Ga-Zn-O in the amorphous phase (Ga:Zn at. ratio 1:1), O atom (bonded to 2 Ga and 2 Zn at 1.83 to 2.47 Å), quenched structure 8, no defects by r2SCAN (remark: such values missed their lab check; a learned potential made the glass) => oxygen-17 quadrupolar coupling C_Q 4.87 MHz, EFG asymmetry parameter η 0.62
amorphous In-Ga-Zn oxide (In:Ga:Zn = 1:4:1), O atom (bonded to 3 Ga at 1.82 to 1.94 Å), defect-free, quenched sample 5 by HSE06 on r²SCAN geometries (remark: such values missed their lab check; a learned potential made the glass) => oxygen-17 quadrupolar coupling C_Q 6.92 MHz
amorphous Ga-Zn oxide (Ga:Zn = 5:1), O atom (bonded to 2 Ga and 1 Zn; 3.07 Å from the defect) at interstitial H (charge -1; as a hydroxyl; nearest metals Ga at 2.4 Å, Ga at 2.5 Å, Ga at 2.5 Å, Ga at 2.7 Å and Ga at 2.9 Å) by r2SCAN (remark: such values missed their lab check; a learned potential made the glass; metals trap two of the electrons; includes a lasting rearrangement of the glass) => oxygen-17 quadrupolar coupling C_Q 5.17 MHz, EFG asymmetry parameter η 0.36
amorphous In-Ga-Zn-O (In:Ga:Zn = 2:3:1), O atom (bonded to 2 Ga and 1 Zn at 1.83 to 1.99 Å), quenched structure 4, no defects by HSE06 on r²SCAN geometries (remark: such values missed their lab check; a learned potential made the glass) => oxygen-17 quadrupolar coupling C_Q 5.96 MHz
Ga-Zn-O in the amorphous phase (Ga:Zn at. ratio 2:1), O atom (bonded to 3 Ga; 3.67 Å from the defect) at interstitial H (charge -1; as H on metal; nearest metals Ga at 1.6 Å, Zn at 1.8 Å, Ga at 3.0 Å, Ga at 3.1 Å and Ga at 3.2 Å) by HSE06 on r²SCAN geometries (remark: such values missed their lab check; a learned potential made the glass; usually not the lowest form at this charge; includes a lasting rearrangement of the glass) => oxygen-17 quadrupolar coupling C_Q 6.40 MHz
amorphous In-Ga oxide (In:Ga = 1:5), O atom (bonded to 1 In and 2 Ga at 1.83 to 2.07 Å), defect-free, quenched sample 5 by HSE06 on r²SCAN geometries (remark: such values missed their lab check; a learned potential made the glass) => oxygen-17 quadrupolar coupling C_Q 5.65 MHz
In-Ga-O in the amorphous phase (In:Ga at. ratio 2:1), O atom (bonded to 4 In; 3.43 Å from the defect) at an O vacancy (charge 0; the missing O was bonded to 4 In; nearest metals In at 1.8 Å, In at 1.9 Å, In at 2.4 Å, In at 2.5 Å and Ga at 3.5 Å) by HSE06 on r²SCAN geometries (remark: such values missed their lab check; a learned potential made the glass) => oxygen-17 quadrupolar coupling C_Q 3.14 MHz